{"compound": "amorphous SiO2 film surface with an areal OH density of 4.1/nm²", "system": "reaction O-H* + InCp → O-In* + CpH (InCp = (cyclopentadienyl)indium) at a full inhibitor layer of (dimethylamino)trimethylsilane (bound by SiMe3(NMe2) + H* → SiC3H9* + C2H7N; 2.8 per nm²), 1.45 nm² supercell, gas pressure 10 Pa", "method": "transition-state theory on rev-vdW-DF2//r2SCAN+rVV10", "remark": "not checked against measurements; one patch of a glass that a learned potential made; the slab has a lower form; with estimated vibrations", "log₁₀ of the net reaction rate per surface site (s⁻¹) at 150 °C, side reactions ignored": -12.9, "log₁₀ of the net reaction rate per surface site (s⁻¹) at 250 °C, side reactions ignored": -10.3, "log₁₀ of the net reaction rate per surface site (s⁻¹) at 350 °C, side reactions ignored": -8.5}
{"compound": "amorphous HfO2 with 6.7 OH per nm²", "system": "reaction Ru(chd)(CO)3 → Ru(chd)(CO)2* + CO (Ru(chd)(CO)3 = tricarbonyl(1,3-cyclohexadiene)ruthenium), 1.19 nm² cell, gas at 10 Pa", "method": "transition-state theory on r2SCAN+rVV10", "remark": "this method missed its lab check on sticking probabilities; one patch of a glass that a learned potential made", "log₁₀ of the net reaction rate per surface site (s⁻¹) at 150 °C, side reactions ignored": -6.6, "log₁₀ of the net reaction rate per surface site (s⁻¹) at 250 °C, side reactions ignored": -5.6, "log₁₀ of the net reaction rate per surface site (s⁻¹) at 350 °C, side reactions ignored": -4.9, "log₁₀ of the net reaction rate per surface site (s⁻¹) at 450 °C, side reactions ignored": -4.3}
{"compound": "a-Si3N4 with 4.3 NH2/nm² and 4.3 NH/nm²", "system": "reaction MeSH → SMe* + H* (by S-H scission, opening one of the surface's Si-N bonds; MeSH = methanethiol), 1.16 nm² supercell, gas pressure 10 Pa", "method": "transition-state theory on optB88-vdW//r2SCAN+rVV10", "remark": "r2SCAN+rVV10 missed its lab check on sticking probabilities; its edge-sharing tetrahedra may be unusually reactive; one patch of a glass that a learned potential made; the product can fall back, so it assumes a further step that takes 1 s; the slab has a lower form; with estimated vibrations", "log₁₀ of the net reaction rate per surface site (s⁻¹) at 150 °C, side reactions ignored": -5.9, "log₁₀ of the net reaction rate per surface site (s⁻¹) at 250 °C, side reactions ignored": -7.1, "log₁₀ of the net reaction rate per surface site (s⁻¹) at 350 °C, side reactions ignored": -7.9, "log₁₀ of the net reaction rate per surface site (s⁻¹) at 450 °C, side reactions ignored": -8.5}
{"compound": "clean W(110)", "system": "reaction HfCp(NMe2)3 → C11H22HfN3* + H* (by C-H scission; HfCp(NMe2)3 = (cyclopentadienyl)tris(dimethylamido)hafnium) at a full inhibitor layer of pyridine (bound by pyridine → C5H4N* + ½ H2; 4.7 per nm²), less one molecule per cell,, 1.48 nm² supercell, gas pressure 10 Pa", "method": "transition-state theory on r2SCAN+rVV10", "remark": "not checked against measurements; a product has no bond to the surface, and might desorb; assumes that the H is carried off; the inhibitors move aside, over an unknown barrier; with estimated vibrations", "log₁₀ of the net reaction rate per surface site (s⁻¹) at 150 °C, side reactions ignored": -8.6, "log₁₀ of the net reaction rate per surface site (s⁻¹) at 250 °C, side reactions ignored": -8.3, "log₁₀ of the net reaction rate per surface site (s⁻¹) at 350 °C, side reactions ignored": -8.1}
{"compound": "clean Ru(0001)", "system": "reaction Hf(NEtMe)4 → C12H31HfN4* + H* (by C-H scission; Hf(NEtMe)4 = tetrakis(ethylmethylamido)hafnium) at a full inhibitor layer of ethanol (bound by EtOH → C2H5O* + ½ H2; 5.7 per nm²), less one molecule per cell,, 1.57 nm² supercell, gas pressure 10 Pa", "method": "transition-state theory on optB88-vdW//r2SCAN+rVV10", "remark": "not checked against measurements; assumes that the H is carried off; with estimated vibrations", "log₁₀ of the net reaction rate per surface site (s⁻¹) at 150 °C, side reactions ignored": -5.6, "log₁₀ of the net reaction rate per surface site (s⁻¹) at 250 °C, side reactions ignored": -5.8, "log₁₀ of the net reaction rate per surface site (s⁻¹) at 350 °C, side reactions ignored": -6.0}